SnSiO4 (space group Pmn2_1) was studied in DFT (PBE), where its hole effective mass (harmonic mean over directions) equals 1.648 mₑ.

MgBi2TiS6 (space group R3) was studied in AM05, where its hole effective mass (harmonic mean over directions) equals 0.665 mₑ.